Computed values

orthorhombic Si₃C₂Ge(100) slab [Imm2], 9.7-Å-thick slab by DFT-LDA (remark: doubtful: it includes the strain energy of another functional's geometry) -> surface energy 1.7 J/m²
triclinic In₅GaAs₂P₄ [P1] by WC -> computed band gap 0.2 eV
orthorhombic Na₂LiN₃O₆(010) slab [Imm2], 10.3-Å-thick slab by GGA-PBEsol -> ionization potential 5.2 eV
tetragonal ZnBi₂O₆(001) slab [P4₂/mnm], 19.9-Å-thick slab by GGA-PBE -> electron affinity 6.7 eV